compound & space group & system & theory & remark & result \\
\hline
ordered Sc0.5Al0.5N & No. 166 & - & GW (G0W0@PBE) & - & calculated energy band gap 1.89 eV \\
Zr5CN4 & No. 12 & +3% biaxial strain parallel to (001), zero out-of-plane strain & DFT (PBEsol) & - & DOS near EF (about ±0.2 eV) 0.313 states/eV per atom; strain-induced change in total energy 39.22 meV atom⁻¹; mean in-plane stress σ∥ (positive = tensile) 16.39 GPa \\
ordered Ta0.25Nb0.75N & No. 166 & - & DFT (PBE) & - & calculated energy band gap 0.00 eV \\
Ge5Si9 & No. 160 & - & DFT (PBEsol) & doubtful & total (electronic + ionic) dielectric constant 14.6 \\
ZnIn2S4 (zinc indium sulfide) & - & 2D form, biaxially strained in plane by +1.2% & PET-MAD-S 1.6 (machine-learned potential) & - & lowest zone-centre optic mode frequency (negative when imaginary) 18.10 cm-1 \\
BeBrCl & No. 46 & under uniaxial strain of -2% in the [001] direction & r²SCAN+D3(BJ) & - & strain-induced change in total energy 0.400 meV atom⁻¹; uniaxial stress σ (positive in tension) -0.212 GPa \\
Hf3V2 & No. 156 & lattice fixed to that of Hf3Ta2 & DFT (PBEsol) & - & ⟨dNN⟩ 2.915 Å; ⟨dNN⟩ (V site, 12-fold coordination) 2.965 Å \\
PbHgBr4 & - & 2D form & DFT (PBEsol) & - & electron affinity (EA) 4.78 eV \\
NaTaSeS & No. 187 & - & DFT (PBE) & doubtful & hole effective mass (harmonic mean over directions) 0.490 m_0 \\
MnPd & No. 123 & - & PBE+rVV10L & - & calculated energy band gap 0.00 eV \\
PdBrCl & No. 9 & under uniaxial strain of +1% in the [100] direction & rev-vdW-DF2 & - & average volume per atom 25.3 Å³/atom \\
GaSe (gallium selenide) & - & 2D form, uniaxial strain εxx = +0.8%, x ∥ shortest lattice vector & DFT (PBEsol) & - & lowest zone-centre optic mode frequency (negative when imaginary) 53.33 cm-1 \\